First-principles data

* Pb₂ZrTiO₆ (Pmm2), (001) in-plane biaxial strain of +4.5%: DFT (PBEsol) (remark: doubtful: the cells may differ in a second way, such as a distortion that only some of them made, so their differences needn't come from the stated change) average nearest-neighbor distance 2.037 angstrom, smallest first-neighbour distance of titanium 1.766 angstrom, maximum first-shell bond length around titanium 2.073 angstrom, relative change in the (001) interplanar spacing -6.644 %
* PbCdS₂ (P3m1), fixed PbCdSe₂ cell: DFT (PBE) average nearest-neighbor distance 2.725 angstrom, average distance from the S site to the atoms in its nearest-neighbour shell 2.744 angstrom
* SnSi₃Ge₄ (Amm2), +3.6% [100]/[001] shear strain: DFT (PBE) average nearest-neighbor distance 2.443 angstrom, smallest first-neighbour distance of germanium 2.401 angstrom, maximum first-shell bond length around germanium 2.612 angstrom
* Si, isolated sheet: DFT (PBEsol) average nearest-neighbor distance 2.243 angstrom, thickness between the outermost atoms 0.000 angstrom, a-axis lattice constant 3.885 angstrom, ⟨d⟩ from the Si site to its 3 NNs 2.243 angstrom
* In2GaAlP4 (P3m1), on the lattice of In2GaAlAs4: DFT (PBE) average nearest-neighbor distance 2.543 angstrom, ⟨d⟩ from the P site to its 4 NNs 2.584 angstrom
* MnZnS₂ (Cm), +1.5% biaxial strain in (010), no Poisson relaxation: DFT (PBEsol) average nearest-neighbor distance 2.331 angstrom, smallest first-neighbour distance of manganese 2.322 angstrom, maximum first-shell bond length around manganese 2.399 angstrom
* HfSSe, isolated sheet, in-plane strain: -1%, biaxial: DFT (PBEsol) average nearest-neighbor distance 2.561 angstrom, thickness between the outermost atoms 3.043 angstrom, smallest first-neighbour distance of sulfur 2.516 angstrom, maximum first-shell bond length around sulfur 2.516 angstrom
* PdPt₃Te₄ (Cm), +2% biaxial strain in (010), no Poisson relaxation: PBE+D3(BJ) average nearest-neighbor distance 2.618 angstrom, smallest first-neighbour distance of palladium 2.630 angstrom, maximum first-shell bond length around palladium 2.739 angstrom
* BiSbS₃, isolated sheet, uniaxially strained in-plane by -0.75%, normal to a shortest lattice vector: DFT (PBEsol) average nearest-neighbor distance 2.719 angstrom, thickness between the outermost atoms 6.554 angstrom, smallest first-neighbour distance of bismuth 2.706 angstrom, maximum first-shell bond length around bismuth 2.945 angstrom, transverse in-plane strain ε_trans 0.216 %
* InGa₃As₂Sb₂ (Pm), +2.25% [001]/[010] shear strain: DFT (PBE) average nearest-neighbor distance 2.588 angstrom, smallest first-neighbour distance of gallium 2.532 angstrom, maximum first-shell bond length around gallium 2.714 angstrom
* MoSe₂, isolated sheet, in-plane strain: -2%, biaxial: DFT (r2SCAN) average nearest-neighbor distance 2.519 angstrom, thickness between the outermost atoms 3.356 angstrom, smallest first-neighbour distance of selenium 2.519 angstrom, maximum first-shell bond length around selenium 2.519 angstrom
* Na₂LiS₃ (Amm2), +2% biaxial strain in (001), no Poisson relaxation: DFT (PBEsol) average nearest-neighbor distance 2.467 angstrom, smallest first-neighbour distance of sulfur 2.140 angstrom, maximum first-shell bond length around sulfur 2.156 angstrom
* Ir2CoAl3 (C2/m), +2.4% uniaxial strain along [010], other dimensions held: DFT (PBEsol) average nearest-neighbor distance 2.513 angstrom, smallest first-neighbour distance of aluminum 2.483 angstrom, maximum first-shell bond length around aluminum 3.106 angstrom
* Cs₂PbGeBr₆ (Fm-3m), fixed Cs₂PbGeCl₆ cell: DFT (PBEsol) average nearest-neighbor distance 2.872 angstrom, ⟨d⟩ from the Br site to its 2 NNs 2.707 angstrom
* Al₆P₅N (P31m), +2.4% biaxial strain in (0001), no Poisson relaxation: DFT (PBEsol) average nearest-neighbor distance 2.203 angstrom, smallest first-neighbour distance of nitrogen 1.952 angstrom, maximum first-shell bond length around nitrogen 1.987 angstrom
* RuMoN (P4/nmm), fixed TaMoN cell: DFT (PBEsol) average nearest-neighbor distance 2.018 angstrom, ⟨d⟩ from the Ru site to its 5 NNs 2.177 angstrom